Calculated properties

r²SCAN gives the (121) surface of ZnAu2SiSe4 (space group I-4) (remark: perhaps lowered by a distortion) a surface energy per unit area of 0.12 J m-2.
r2SCAN+rVV10 predicts that In₄TeSe₅ (space group P2, no. 3) has a calculated density of 6.06 g/cm3 and a cohesive energy of the solid of 3.26 eV/atom.
r²SCAN gives Pd₃S₂ (space group R32, no. 155) a formation energy of -0.28 eV/atom.
HSE06 gives Zn4Sb2O9 (space group P-3c1) (carriers: electrons) a min[E_CB2(k) − E_CB1(k)] for k near the CBM (HSE06, up to 5 eV) of 1.29 eV.
r²SCAN predicts that Na₂Sr₄(O₂)₅ (space group P1̄, no. 2) has a bulk modulus B of 56 GPa.
r²SCAN gives the (102) surface of ThTiN₂ (space group Pmmn, no. 59) a work function Φ of 2.92 eV.
r²SCAN predicts that the (001) surface of CrW₂N₃ (space group Cmcm, no. 63) has a work function Φ of 6.13 eV.
PBEsol gives Zr₅TiGeN₂Te (space group Pmmn, no. 59) a bulk modulus B of 160 GPa.
r2SCAN+rVV10 predicts that Y₄PoTe₅ (space group Pmc2₁, no. 26) has a net magnetization of 0.00 μB/atom.
HSE06+D3 gives wurtzite magnesium telluride (space group P6₃mc, no. 186) a net magnetization of 0.00 μB/atom.
r2SCAN+rVV10 predicts that CsYAl₄CTe₆ (space group F4̄3m, no. 216) has a formation energy of -0.72 eV/atom.
r2SCAN+U gives MnTi₃O₈ (space group P2/m, no. 10) a V/N of 10.2 A^3/atom.